DFT results

Compound & Space group & Case & Theory & Remark & Result \\
\hline
Al$_2$Si$_2$S$_3$O$_3$ & P1, triclinic & - & r2SCAN & - & Debye temperature Θ$_D$ from the average sound velocity 616.8 K \\
ZnAg2SiS4 & Fmm2 & - & PBEsol & doubtful & hole effective mass (harmonic mean over directions) 1.005 m₀ \\
NbIr & Pmma, orthorhombic & Nb-site Au ($\mathrm{Au_{Nb}}$) (site 2 of 2), 1-in-12 replacement & r2SCAN & - & electronic density of states near the Fermi level (within about 0.4 eV) 0.719 states/eV per atom \\
CuMoO4 & Cmcm & neutral O interstitial, 36-atom cell, from the pure elements & r2SCAN & - & energy of formation 1.48 eV \\
Cd4Zn2S3Te3 & P3m1 & - & r2SCAN & - & theoretical maximum gap around the Fermi energy 0.552 eV; theoretical ε(lowest unoccupied) − ε(highest occupied) 0.552 eV \\
YZrCo$_2$ & P4/mmm, tetragonal & - & PET-OMat-S (machine-learned potential) & - & lowest optical phonon frequency at Γ (imaginary shown as negative) 87.23 cm-1 \\
Hf2ZrPd4Si4 & Immm & - & HSE06 & doubtful: it includes the strain energy of another functional's geometry & formation energy per atom -1.01 eV atom⁻¹ \\
WPd$_2$Ag(110) surface & P4/mmm, tetragonal & 5.9 Å thin film & SevenNet-l3i5 (machine-learned potential) & - & surface formation energy 1.20 J/m2 \\
Hf$_2$AlGe$_4$ & P$\bar{4}$m2, tetragonal & Hf-site Zr ($\mathrm{Zr_{Hf}}$), 1-in-8 replacement & HSE06 & - & substitution energy -0.40 eV \\
SrCaAu2Zn2 & P-3m1 & (11-20) surface, 9.0 Å film & r2SCAN & - & electronic density of states near the Fermi level (within about 0.2 eV) 0.524 states/eV per atom \\
Zr$_3$N$_2$(11$\bar{2}$0) surface & R3m, rhombohedral & 9.6 Å thin film & r2SCAN & - & vacuum work function 3.24 eV \\
PtAuAg$_2$(010) surface & C2/m, monoclinic & 8.5 Å thin film & HSE06 & - & vacuum work function 4.58 eV \\
Y$_4$Ag$_4$Se$_3$STe$_4$ & Pm, monoclinic & - & r2SCAN & - & formation energy per atom -1.28 eV atom⁻¹ \\
Ba2CaBiO6 & R-3 & (11-20) surface, 6.1 Å film & PBEsol & - & surface formation energy 0.84 J/m2 \\
BeZn3SeTe3 & Cm & (010) surface, 6.2 Å film & HSE06 & - & theoretical minimum direct band gap 2.919 eV \\
Ni3Fe & P4/nmm & (100) surface, 7.3 Å film & HSE06 & - & electronic density of states near the Fermi level (within about 0.2 eV) 0.303 states/eV per atom; spin polarization ratio near the Fermi energy -12.27 %; largest local spin magnetic moment μ$_{spin}$ 3.205 Bohr magnetons \\